DFT (PBEsol) gives monoclinic NaLiSi4N6 [Cm, monoclinic] a mean bond length at the Na site for 5-fold coordination of 2.403 Å and a mean bond length at the Li site for 5-fold coordination of 2.339 Å.